Computed values

| Compound | Theory | Result |
|---|---|---|
| OV (q = 0) in 3C-SiC with strain components (+0.3%, +0.3%, 0%) | r2SCAN | photon energy of the ZPL 1.427 eV; Huang–Rhys S factor 1.92; radiative decay time 21.5 ns; permanent dipole moment change Δμ_z -1.58 D |
| OV in its neutral charge state with tin in the cap position in 3C-SiC subjected to a strain of (+1.6, +1.2, −1.2)% | ΔSCF r2SCAN | photon energy of the ZPL 1.012 eV |